DFT results

- AuAgCd2 in Pmm2: MACE-MPA-0 (machine-learned potential) (remark: without LO-TO splitting) highest optical phonon frequency at Γ 138 cm-1
- MoTe2, 2D slab: DFT-LDA (remark: without LO-TO splitting) highest optical phonon frequency at Γ 295 cm-1